{"formula": "Ti2CSn MAX phase", "sg": "P63/mmc", "case": "+4.5% shear strain between [0001] and [1-100]", "xc": "r²SCAN", "density of states within about 0.2 eV of the Fermi level [states/eV per atom]": 0.444, "energy relative to the unstrained cell [meV/atom]": 9.284, "shear stress [GPa]": 4.457}